Co6Ge6Ti (P6/mmm), uniaxially strained by -1.5% along [0001] by DFT (r2SCAN) → average DOS within approximately ±0.4 eV of the Fermi level 0.599 states/eV per atom, ΔE vs. the undeformed cell 3.097 meV/atom, σ (uniaxial, tension positive) -5.482 GPa
PtSSe (R-3m), R-3m order with 38% unlike pairs by rev-vdW-DF2 → average DOS within approximately ±0.4 eV of the Fermi level 0.234 states/eV per atom, E − E(R-3m order, 25% unlike pairs) 4.566 meV/atom
AlNi6Tl3Y2 (C2/m), biaxial ε_∥ = +1%, (100) plane by DFT (PBEsol) → average DOS within approximately ±0.4 eV of the Fermi level 0.860 states/eV per atom, ΔE vs. the undeformed cell 1.199 meV/atom, mean biaxial stress (tension positive) 1.158 GPa
Ir2Co8NiRh (C2) by MS-B86bl → average DOS within approximately ±0.4 eV of the Fermi level 1.029 states/eV per atom, spin polarization near the Fermi level -40.42 %, highest spin moment of any atom 1.934 μ_B
MoNbReSe8W (Pmm2), biaxial ε_∥ = -0.75%, (010) plane by HSE12 → average DOS within approximately ±0.4 eV of the Fermi level 0.255 states/eV per atom
HfTi3Sn2 (P3m1) by DFT (PBEsol) → average DOS within approximately ±0.4 eV of the Fermi level 0.857 states/eV per atom, total energy with respect to the P-6m2-ordered phase -39.58 meV/atom
Li2O3Ru (C2/c), C2 ordering, 56% unlike pairs by DFT (PBEsol) → average DOS within approximately ±0.4 eV of the Fermi level 0.484 states/eV per atom, spin polarization near the Fermi level 13.27 %, highest spin moment of any atom 0.783 μ_B
LaCoNb2O7Br (P4/mmm), +0.75% biaxial strain in the (001) plane by r2SCAN+SOC → average DOS within approximately ±0.4 eV of the Fermi level 0.241 states/eV per atom, highest spin moment of any atom 2.637 μ_B, max. abs. orbital moment on a single atom 0.368 μ_B
TaCoNiGa (P42/mmc) by hybrid DFT (HSE06) → average DOS within approximately ±0.4 eV of the Fermi level 0.215 states/eV per atom, spin polarization near the Fermi level 16.29 %, highest spin moment of any atom 1.625 μ_B
AlLiPdZr (P42/mmc) by r2SCAN+rVV10 → average DOS within approximately ±0.4 eV of the Fermi level 0.433 states/eV per atom
Mo2Se8TaV (P3m1) by rev-vdW-DF2 → average DOS within approximately ±0.4 eV of the Fermi level 0.327 states/eV per atom, spin polarization near the Fermi level -9.53 %, highest spin moment of any atom 0.858 μ_B
Al6CoPtRh4 (P4/mmm) by DFT (PBEsol) → average DOS within approximately ±0.4 eV of the Fermi level 0.335 states/eV per atom, spin polarization near the Fermi level 2.64 %, highest spin moment of any atom 0.218 μ_B
NbO4W (I41md), constrained to the WVO4 lattice by revTPSS → average DOS within approximately ±0.4 eV of the Fermi level 0.290 states/eV per atom
Bi2Hf (Pnma) by DFT (r2SCAN) → average DOS within approximately ±0.4 eV of the Fermi level 0.282 states/eV per atom
C20H20F6O4PS12 (P-1), uniaxially strained by +1.5% along [010] by HSE06+D3(BJ) → average DOS within approximately ±0.4 eV of the Fermi level 0.059 states/eV per atom
Co2Ni2PdSi10 (R3m), under 3 GPa pressure by DFT (PBEsol) → average DOS within approximately ±0.4 eV of the Fermi level 0.226 states/eV per atom
NbSn2 (Fddd) by DFT-LDA → average DOS within approximately ±0.4 eV of the Fermi level 0.537 states/eV per atom
Ga2Ni3Sc (P63/mmc), under uniaxial strain of -3% in the [0001] direction, other dimensions fixed by HISS+SOC → average DOS within approximately ±0.4 eV of the Fermi level 0.299 states/eV per atom
ordered LaZnAl0.75In0.25 (Pm) by DFT (PBEsol) → average DOS within approximately ±0.4 eV of the Fermi level 0.619 states/eV per atom
BiCu2Ni6SbSn4 (P1) by DFT (PBEsol) → average DOS within approximately ±0.4 eV of the Fermi level 0.477 states/eV per atom
Fe3Si (Fm-3m), ferromagnetically ordered by MS1 → average DOS within approximately ±0.4 eV of the Fermi level 0.780 states/eV per atom, spin polarization near the Fermi level 60.30 %, highest spin moment of any atom 2.489 μ_B [expt.: Fe3Si (D03, Fm-3m): ordered moment 2.3 μB (for Fe, B site, approximate, neutron diffraction)]
CoRhW2 (P1), P1 ordering, 67% unlike pairs by hybrid DFT (HSE06) → average DOS within approximately ±0.4 eV of the Fermi level 0.618 states/eV per atom
Ga2Mn7O6 (C2/m) by optPBE-vdW → average DOS within approximately ±0.4 eV of the Fermi level 0.526 states/eV per atom, spin polarization near the Fermi level -8.03 %, highest spin moment of any atom 3.760 μ_B
PtS8Ti3 (P-3m1) by rev-vdW-DF2 → average DOS within approximately ±0.4 eV of the Fermi level 0.255 states/eV per atom
Ba3CaRu2S9 (P-3m1) by OFR2 → average DOS within approximately ±0.4 eV of the Fermi level 0.749 states/eV per atom
C6TiW3Zr2 (P4mm), biaxial ε_∥ = -1%, (100) plane by DFT (r2SCAN) → average DOS within approximately ±0.4 eV of the Fermi level 0.379 states/eV per atom, ΔE vs. the undeformed cell 4.025 meV/atom, mean biaxial stress (tension positive) -5.631 GPa
SiTe2 (Pa-3) by HISS → average DOS within approximately ±0.4 eV of the Fermi level 0.433 states/eV per atom
Cs2F6Fe (P-3m1), ferromagnetically ordered by DFT (r2SCAN) → average DOS within approximately ±0.4 eV of the Fermi level 0.310 states/eV per atom, spin polarization near the Fermi level 100 %, highest spin moment of any atom 3.508 μ_B
Al3CoNiRu (P-3m1), P-3m1 ordering, 0% unlike pairs by DFT (PBEsol) → average DOS within approximately ±0.4 eV of the Fermi level 0.457 states/eV per atom, total energy with respect to the P3m1-ordered phase 1.344 meV/atom
PbPd6Sb (C2/m), C2/m-ordered by DFT (PBEsol) → average DOS within approximately ±0.4 eV of the Fermi level 0.440 states/eV per atom, total energy with respect to the P4/mmm-ordered phase -0.239 meV/atom
Al6Co2Cu3Ni (Pm), uniaxially strained by +3% along [001] by DFT (PBEsol) → average DOS within approximately ±0.4 eV of the Fermi level 0.385 states/eV per atom, ΔE vs. the undeformed cell 6.490 meV/atom, σ (uniaxial, tension positive) 5.959 GPa
Ag8CuBi3 (P3m1) by MS-B86bl (remark: doubtful) → average DOS within approximately ±0.4 eV of the Fermi level 0.356 states/eV per atom